First-principles data

(10-10) Mn$_{2}$Fe$_{3}$Al$_{4}$ surface (P-3m1), 7.1 Å slab
functional: HISS
remark: doubtful
vacuum work function: 3.9 eV

LaTa$_{2}$N$_{4}$ (Cmcm), Hf$_{La}$, substituted fraction x = 1/6
functional: AM05
electronic DOS in a window of about ±0.4 eV centered on the Fermi energy: 0.189 states/eV per atom

Zr$_{5}$Al$_{2}$Sn (Fmmm), neutral Va$_{Zr}$ (14-fold site), 32 atoms/cell
functional: DFT-r2SCAN
electronic DOS in a window of about ±0.4 eV centered on the Fermi energy: 0.977 states/eV per atom

CsTe$_{2}$O$_{6}$ (Fd-3m)
functional: r2SCAN+SOC
electronic DOS in a window of about ±0.4 eV centered on the Fermi energy: 0.056 states/eV per atom

Ba7Sr4Ca, (10-10) film, about 12 Å thick (on the ordered crystal's own axes), with Rb for the outermost Ba
functional: DFT-PBEsol
avg. NN distance r$_{NN}$: 4.014 Å
separation of the outermost nuclei along the surface normal: 11.30 Å
shortest interatomic distance between a substituted site and the remainder of the film: 4.141 Å

ScSb (P63/mmc), neutral Ar interstitial, 32-atom cell, Sb-rich
functional: DFT-PBEsol
defect formation enthalpy ΔH$_{f}$: 6.2 eV

ordered Cd$_{0.2}$Hg$_{0.8}$S$_{0.2}$Se$_{0.8}$ (Imm2)
functional: SCAN0
computed widest band gap in the vicinity of the Fermi level: 0.595 eV
computed HOMO-LUMO gap: 0.595 eV

ordered Sn$_{0.5}$Ge$_{0.5}$ (P-6m2), neutral Ge$_{Sn}$ (site 1 of 3), 36 atoms/cell
functional: DFT-r2SCAN
average displacement of first-nearest-neighbor atoms away from the defect site: -0.137 Å
maximum host-atom displacement: 0.143 Å

V$_{3}$Ir (Fm-3m)
functional: r2SCAN+rVV10
electronic DOS in a window of about ±0.2 eV centered on the Fermi energy: 0.624 states/eV per atom
mean Fermi velocity ⟨v$_{F}$⟩: 2.750 10⁵ m/s

CaAu10Ag2 (P-1), Zn substituting for Ag, 1 in 4
functional: DFT-HSE06
energy of substitution: -0.7 eV

Cs$_{3}$Ag$_{3}$As$_{2}$ (R-3m)
functional: DFT-HSE06
bulk modulus B: 19 GPa

NiAg2CuO4 (P2/m)
functional: DFT-PBEsol
electronic DOS in a window of about ±0.4 eV centered on the Fermi energy: 0.550 states/eV per atom
spin polarisation near the Fermi level: -11.62 %
maximum spin magnetic moment on a single atom: 0.468 μB